{"compound": "Cd3SeTe2", "space_group": "Imm2", "system": "(100) surface plane, d_slab = 4.5 Å", "method": "HSE06@PBE", "calculated smallest direct gap [eV]": 2.708}
{"compound": "Sn2GeSeTe2", "space_group": "P3m1", "system": "Cu incorporated on the Sn sublattice (3-fold site), on 1 of 8 sublattice sites", "method": "r²SCAN", "lattice constant a [Å]": 4.217, "lattice constant c [Å]": 11.34, "mean distance from the doped site to its 3 nearest neighbours [Å]": 2.407, "change in volume per atom [%]": -2.144}